Simulation summary

TaW7 (space group I4/mmm, no. 139) by RPA@r²SCAN (remark: doubtful: it includes the strain energy of another functional's geometry) → enthalpy of formation -0.1 eV/atom
Ga4AlBP6 (space group P3m1, no. 156) by HSE06 → enthalpy of formation -0.4 eV/atom
NbVBr6 (space group P-31m, no. 162) by rev-vdW-DF2 → enthalpy of formation -1.1 eV/atom
Sr4InSi3 (space group Pmm2, no. 25) by MACE-MPA-0 (machine-learned potential) → enthalpy of formation -0.4 eV/atom
Y3P2Bi (space group P-3m1, no. 164) by PET-OMat-S (machine-learned potential) → enthalpy of formation -1.4 eV/atom
cubic perovskite lead metastannate by HSE06 (remark: doubtful: it includes the strain energy of another functional's geometry) → enthalpy of formation -1.4 eV/atom
CsRb2Au3Sb2 (space group R-3m, no. 166) by r2SCAN → enthalpy of formation -0.6 eV/atom
YNiAu4 (space group F-43m, no. 216) by r2SCAN → enthalpy of formation -0.2 eV/atom
Zr2PbC MAX phase by r²SCAN+SOC → enthalpy of formation -0.8 eV/atom
In6N3P2As (space group Pmm2, no. 25) by MACE-MPA-0 (machine-learned potential) → enthalpy of formation 0.3 eV/atom
Tl3AsSeS2 (space group Cm) by LDA → enthalpy of formation -0.3 eV/atom
Li2PbGeS3Se (space group Cm, no. 8) by HSE06 → enthalpy of formation -0.9 eV/atom
Ga6S2Se2Te5 (space group C2/m) by r²SCAN+D3(BJ) → enthalpy of formation -0.4 eV/atom
Al4Ti3O12 (space group R-3, no. 148) by MACE-MPA-0 (machine-learned potential) → enthalpy of formation -3.1 eV/atom
Ge6Se5Te (space group C2/m) by r2SCAN → enthalpy of formation -0.1 eV/atom
Ru4Co5 (space group I4/mmm) by PBEsol → enthalpy of formation 0.1 eV/atom